Simulation summary

A free-standing 0.83 nm thick (101) film of zirconium trialuminide in I4/mmm, tetragonal (D0_23, 17 layers, both faces aluminum-terminated, cutting plane 0.49 Å above the next aluminum layer, 300 K, conduction along [010]) was studied in PBEsol + non-self-consistent spin-orbit coupling on rescaled r2SCAN geometries (remark: not checked against measurements), where its ballistic conductance per unit width equals 4.12 G₀/nm, its ballistic conductance per unit cross-sectional area equals 0.387 ×10¹⁵ S/m², its ballistic G/A as a fraction of the bulk value equals 0.876 and its conductivity normalised by its bulk value at the same constant τ equals 0.399.
Within DLPNO-CCSD(T)/CBS//B3LYP-D4 plus ωB97M-V/SMD solvation, the aqueous etch step in which F⁻ breaks the Si-O bond of Si(OH)F₂-OH (plus 3 explicit H2O, etchant conc. 1 M, proceeding associatively) (remark: this method missed its lab check; in ωB97M-V/SMD it lies below a neighboring minimum, so is no barrier from that side) is found to have a relative Gibbs energy of TS2 (2 H transfers, 25 °C, separated reactants = 0) of 70.5 kJ/mol and a Gibbs free energy of TS3 (Si-O bond cleavage and H transfer) relative to the separated reactants at 25 °C of 70.5 kJ/mol.
The band of the bend of OH bonded to two Zr (the lower in wavenumber of 2 such; one mode per cell) at the reacting site before the step O-H* + O-HfCl3* → (O)2HfCl2* + HCl (earlier: HfCl4 binds at O-H and loses Cl as HCl) on hydroxyl-covered monoclinic ZrO₂(-111) with 4.5 bridged OH groups per nm² (lateral cell size 1.3 nm²) was studied in PBEsol (remark: such values missed their lab check in r2SCAN+rVV10), where its harmonic frequency ω equals 744 cm^-1.
Within ωB97M-V/C-PCM//B3LYP-D4, the aqueous cleavage of the Si-Si bond of Si(OH)3-Si(SiH3)3 (a cluster model of silicon) by HF (3 further explicit waters, etchant at 1 mol/L, associative path) (remark: this method missed its lab check) is found to have a Gibbs energy change ΔG for forming the prereaction complex from the separated reactants at 25 °C of 21.9 kJ/mol, a free energy of the Si–F bond-forming transition state TS1 relative to the isolated reactants at 25 °C of 62.8 kJ/mol, a relative free energy ΔG of the adduct IM1 at 25 °C (separated reactants taken as zero) of 51.5 kJ/mol, a ΔG(TS2, Si–Si cleavage) vs. separated reactants at 25 °C of 62.9 kJ/mol, a ΔG(IM2) relative to isolated reactants (bond cleaved, new group on central atom, T = 25 °C) of 44.2 kJ/mol and a Gibbs energy ΔG of the post-reactive complex relative to the reactants at infinite separation (25 °C) of -94.1 kJ/mol.
Within PBEsol, interstitial Co in HfO2 in Pca21 (in the lowest form on its migration path) (remark: the supercell may bias an open shell's anisotropy; not checked against measurements) is found to have a minimum principal component of the elastic dipole tensor for q = 0 (positive = expansive) of 9.1 eV, a middle principal value of the elastic dipole tensor P_ij at q = 0 (positive = expands the crystal) of 11.1 eV and a largest principal value of the elastic dipole tensor in charge state 0 (positive for lattice expansion) of 13.9 eV.
Within HSE06 on r2SCAN geometries, an O atom (bonded to 1 In and 2 Ga; 2.97 Å from the defect) at an O vacancy (charge +2; the missing O was bonded to 1 In and 2 Ga; nearest metals Ga at 2.2 Å, In at 2.3 Å, Ga at 2.7 Å, Ga at 2.9 Å and Ga at 3.3 Å) in non-crystalline In-Ga oxide of metal composition In:Ga = 1:5 (remark: such values missed their lab check; a learned potential made the glass) is found to have a ¹⁷O quadrupole coupling C_Q (eQV_zz/h) of 3.93 MHz.
Within DD-PBE0, interstitial H in amorphous In-Hf-Zn-O with an In:Hf:Zn atomic ratio of 3:1:2 (145-atom model no. 4, E_F = E_CBM, chemical potential from ½H₂) (remark: a learned potential made the glass; the activation energy is too high, to judge by measurements on In-Ga-Zn oxides) is found to have a formation energy of the most stable site plus percolation barrier for migration, charge +1 of 0.80 eV.
Within r2SCAN, an O atom (bonded to 1 In, 1 Ga and 2 Zn; 2.24 Å from the defect) at interstitial H (charge -1; as H on metal; nearest metals Zn at 1.6 Å, In at 1.9 Å, Zn at 2.4 Å, Zn at 2.5 Å and Ga at 2.9 Å) in a-In–Ga–Zn–O with cation ratio In:Ga:Zn = 2:1:3 (remark: such values missed their lab check; a learned potential made the glass; usually not the lowest form at this charge) is found to have a ¹⁷O quadrupole coupling C_Q (eQV_zz/h) of 1.37 MHz and an electric field gradient asymmetry parameter of 0.80.